Within r²SCAN, an O atom (neighbours Zn at 1.95 Å (which has 4 O), In at 2.05 Å (5 O), In at 2.07 Å (5 O)) in amorphous InGaZnO4 of low density (5.24 g/cm³) (defect-free, quenched sample 1) (remark: not checked against measurements; a learned potential made the glass) is found to have an initial-state oxygen 1s core-electron binding energy minus its mean value in the film without defects of -0.47 eV.